Computed values

formula & system & method & remark & result \\
\hline
V_O with added N near the a-HfO₂/a-In₂O₃ interface & d_int = 0.0 Å (in a-HfO₂, from interface #1) & HISS & one site in one model; a lower structure may be missing; includes a wider rearrangement of the stack; not checked against measurements & passivation reaction energy referenced to N₂ molecules, with the Fermi level at mid-gap of amorphous In₂O₃ (negative = exothermic) 1.14 eV; DFT reaction energy of NH₃ passivation with 3/2 H₂ by-product, EF at mid-gap in amorphous In₂O₃ (negative values exothermic) 2.37 eV \\
clean RuAl(110) & surface Ru atom (bonded to 6 Al and 4 Ru, and to Cl and Al of the adsorbate; 0.1 Å above the adsorbate-free surface's top heavy atom; one of 2 alike) beside intact adsorbed AlCl3, at a coverage of 1.00/nm² & RPBE ΔSCF on r2SCAN+rVV10 geometries & its lab check passed, but had no case like this; its calibration, in a metal, may not carry over; at best metastable, as a reacted form is lower & EB(Ru 3d5/2) (EF = 0, calibrated to one experimental line) 278.83 eV \\
aqueous cleavage of the Si-Si bond of SiH(NH2)2-SiH3 (a cluster model of silicon-rich nitride) by OH⁻ & microsolvated by 3 extra waters, 1 mol/L etchant, associative route & B3LYP-D4/C-PCM & this method missed its lab check & rise in G at 25 °C evaluated between the same two points as the ωB97M-V barrier 49.5 kJ/mol \\
Hf₀.₅Zr₀.₅O₂ (polar orthorhombic Pca2₁) doped with La on 6.25% of the cation sublattice and charge-balanced by vacancies on 1.56% of O sites & (111) thin film, in-plane biaxial strain +1%, one Hf₁₅Zr₁₅La₂O₆₃ quasirandom supercell, homogeneous ferroelectric switching with the path passing through the tetragonal polymorph & DFT (r2SCAN) & the same calculation in r2SCAN+rVV10 missed its lab check; the tetragonal structure is no minimum here, so the path may pass by others; real films switch at far lower fields & intrinsic switching field from the maximum slope of the energy path, forward 9.3 MV/cm; backward-switching intrinsic Ec, from the steepest gradient of the energy–polarization path 5.9 MV/cm \\